Simulation summary

low-density amorphous structure of InGaZnO₄ at 5.24 grams per cubic centimetre, O atom (bonded to 1 In and 2 Zn; to 1 In, 1 Ga and 2 Zn without the defect; 2.93 Å from the defect) at interstitial H (charge -1; as H on metal; nearest metals Ga at 1.5 Å, Zn at 2.7 Å, Ga at 2.8 Å, Ga at 3.0 Å and In at 3.0 Å) by LAK on r²SCAN geometries (remark: such values missed their lab check; a learned potential made the glass; usually not the lowest form at this charge) -> quadrupole coupling C_Q of ¹⁷O 2.48 MHz